Simulation summary

Task: estimate the MACE-MPA-0 (machine-learned potential) result for Mn₂GaGe (110) (space group I4mm) (7.7 Å film).
Answer: surface energy 1.29 J/m²

Q: What does PBEsol give for Ir₃Co (112̄0) (space group R3̄m) (5.4 Å film)?
A: The surface energy is 3.27 J/m².

Task: estimate the LDA result for Rb₂Au₂SeTe (010) (space group Amm2) (14.0 Å film) (remark: doubtful: it includes the strain energy of another functional's geometry).
Answer: surface energy 0.19 J/m²

Task: estimate the r2SCAN result for Pb₄SSe₃ (001) (space group P2₁/m) (12.1 Å film).
Answer: surface energy 0.19 J/m²

Task: estimate the PET-MAD-S 1.6 (machine-learned potential) result for BaZnSn₂ (001) (space group Cmcm) (4.7 Å film).
Answer: surface energy 0.61 J/m²

Q: What does PBEsol give for Zr₂PdH₂ (100) (space group I4/mmm) (6.3 Å film)?
A: The surface energy is 1.94 J/m².

Task: estimate the PET-OMat-S (machine-learned potential) result for AlBAs₂ (100) (space group P4̄m2) (9.1 Å film).
Answer: surface energy 0.74 J/m²

Task: estimate the PBEsol result for FePd₃Cu (100) (space group Cmcm) (7.8 Å film).
Answer: surface energy 1.99 J/m²

Q: What does PBEsol give for CrGeO₄ (100) (space group I4₁md) (9.3 Å film)?
A: The surface energy is 0.96 J/m².

Q: What does MACE-MPA-0 (machine-learned potential) give for the (311) surface of Mn3Pt (space group Pm-3m) (5.4 Å film)?
A: The surface energy is 2.01 J/m².

Task: estimate the WC result for MgHgS₂ (112̄0) (space group R3̄m) (3.9 Å film).
Answer: surface energy 0.30 J/m²

Task: estimate the PBEsol result for BaPt₂Sb₂ (110) (space group C2/m) (14.3 Å film).
Answer: surface energy 0.69 J/m²

Q: What does vdW-DF2 give for Nb₃Au₂ (110) (space group I4/mmm) (9.5 Å film) (remark: doubtful: it includes the strain energy of another functional's geometry)?
A: The surface energy is 1.23 J/m².

Task: estimate the r2SCAN+SOC result for HfMoGe (100) (space group Pnma) (13.9 Å film) (remark: doubtful: it includes the strain energy of another functional's geometry).
Answer: surface energy 2.85 J/m²

Task: estimate the PBEsol result for SrMg₂Rh₂ (100) (space group P4/mbm) (3.9 Å film).
Answer: surface energy 1.22 J/m²

Q: What does mBEEF give for CaTi₂N₃ (010) (space group Immm) (8.3 Å film) (remark: doubtful: it includes the strain energy of another functional's geometry)?
A: The surface energy is 1.17 J/m².

Q: What does PBEsol give for monoclinic V₆C₅ (110) (space group C2/m) (12.5 Å film)?
A: The surface energy is 3.25 J/m².

Task: estimate the optPBE-vdW result for RuIrO₄ (110) (space group I4₁md) (6.7 Å film) (remark: doubtful: it includes the strain energy of another functional's geometry).
Answer: surface energy 1.97 J/m²

Task: estimate the HSE06 result for HfTi₃Si₄ (010) (space group Pmc2₁) (10.1 Å film) (remark: doubtful: it includes the strain energy of another functional's geometry).
Answer: surface energy 2.62 J/m²

Q: What does r2SCAN give for NiSeS (001) (space group P2₁3) (8.5 Å film)?
A: The surface energy is 0.29 J/m².

Q: What does PBEsol give for Sc₄AgZn (110) (space group P4/mmm) (4.6 Å film)?
A: The surface energy is 1.18 J/m².

Q: What does PBEsol give for Zr₂Co₂Sn (110) (space group Cmmm) (14.9 Å film)?
A: The surface energy is 1.95 J/m².

Task: estimate the PBEsol result for Hf₂PtSi₂ (100) (space group P4/mbm) (12.6 Å film).
Answer: surface energy 2.16 J/m²

Task: estimate the r2SCAN result for CoPt₄Zn (110) (space group P4/mmm) (5.8 Å film) (remark: doubtful: it includes the strain energy of another functional's geometry).
Answer: surface energy 2.05 J/m²